Computed values

| Compound | Symmetry | Theory | Result |
|---|---|---|---|
| monoclinic Lu(SeO3)F | P21/m | r²SCAN shifted to the HSE06 gap | refractive index at 589 nm for light polarized almost perpendicular to the bc plane 1.64; refractive index n_b at 589 nm 1.77; n (λ = 589 nm, E at 7° to c) 1.84 |
| Ti2CoCu | P4/mmm | r2SCAN | magnetization M 0.01 μB/atom |
| monoclinic Ba2MnZrS6 | P21/c | r2SCAN | nearest-neighbour Mn–S distance 2.38 Å; nearest-neighbour Zr–S distance 2.54 Å; nearest-neighbour Ba–S distance 3.15 Å |
| AgP2Se6 | C2/c | r²SCAN+rVV10 | main component V_zz of the EFG tensor at Ag -5.27 ×10²¹ V/m²; η_Q(Ag) 0.46; main component V_zz of the EFG tensor at P -2.57 ×10²¹ V/m²; η_Q(P) 0.83 |